Calculated properties

* H_i near the SiO<sub>2</sub>/Si(001) interface, biaxially stretched by 1.5%, depth of 1.2 Å in amorphous SiO<sub>2</sub> from interface 1, 1 Si neighbor(s) in charge state +1, 1 H neighbor(s) in charge state -1: HISS (remark: one site in one model; one charge is only metastable; includes a wider rearrangement of the stack; its rebonding leaves an atom further out short of a bond; the defect moves or rebonds away from this site; not converged with the cell's size; its depth differs with its charge; the same calculation in HSE06 missed its lab check) thermodynamic transition level ε(+1/-1) relative to the Si valence band maximum 1.29 eV
* interstitial O near the Si<sub>4</sub>O<sub>5</sub>N<sub>2</sub>/Si(001) interface, z = 0.1 Å into a-Si<sub>4</sub>O<sub>5</sub>N<sub>2</sub> (z = 0 at interface 1), nearest bonded atoms 2 Si at q = 0 and 2 Si at q = -2: TASK (remark: one site in one model; a metastable level in HSE06; its rebonding leaves an atom further out short of a bond; the same calculation in HSE06 missed its lab check) thermodynamic transition level ε(-1/-2) relative to the Si valence band maximum 0.52 eV
* N_Si + H near the Si<sub>2</sub>N<sub>2</sub>O/Si(001) interface, distance from interface 1 into the Si: 3.9 Å: r2SCAN (remark: one site in one model; one charge is only metastable; an unsure charge correction; the same calculation in HSE06 missed its lab check) thermodynamic transition level ε(+2/+1) relative to the Si valence band maximum -0.08 eV